aluminium arsenide (AlAs) in No. 55, (010)-oriented surface
functional: DFT (r2SCAN)
γ_surf: 0.8 J/m2

indium(II) sulfide (InS) in No. 64
functional: DD-RSH-CAM with spin-orbit coupling
offset of the lowest direct gap above the band gap calculated with DD-RSH-CAM: 0.80 eV

rhombohedral germanium(II) telluride, temperature: 600, bands: hse06, carriers: electrons, doping: 19
functional: strained cells' levels (r²SCAN, without spin-orbit coupling)
deformation potential constant E_1 for electrons: 2.7 eV

CuAl₃P₂Se₂ in No. 115, (001)-oriented surface
functional: r²SCAN+rVV10
γ_surf: 0.5 J/m2